With r2SCAN+D4, we obtain for a 2D form of CuCl$_2$ (-1.2% uniaxial strain in its plane, at right angles to a shortest lattice vector) an electron affinity χ of 6.30 eV. Calculations on a sheet of GeBiSbTe4 with HLE17 (remark: doubtful) yield an electron affinity χ of 5.97 eV. Calculations on a 2D form of InSbSiTe$_4$ (on the lattice of InSbGeTe4) with DFT-LDA (remark: doubtful) yield an electron affinity χ of 4.60 eV. Calculations on a 2D form of Ge$_2$S$_3$Se (on the lattice of Sn2S3Se) with DFT (PBEsol) yield an electron affinity χ of 6.05 eV. Calculations on a 2D form of InGa$_2$TeSe$_2$ with r2SCAN meta-GGA (remark: doubtful) yield an electron affinity χ of 3.86 eV. With mTASK, we obtain for a sheet of WMoS3Se (-1% uniaxial strain in its plane, at right angles to a shortest lattice vector) (remark: doubtful) an electron affinity χ of 3.89 eV. With rev-vdW-DF2+U+SOC, we obtain for a 2D form of AmOI an electron affinity χ of 4.31 eV. With DFT (PBEsol), we obtain for a 2D form of Sn$_2$SeTe (+2.4% biaxial strain in its plane) an electron affinity χ of 3.88 eV.